With r2SCAN+D3(BJ), we obtain for Se$_\text{Te}$ (site 3 of 3) in ZrTe$_3$ (space group P2$_1$/m) (1 in 24) a mean density of states in a window of roughly ±0.4 eV centred on E$_F$ of 0.265 states/eV per atom.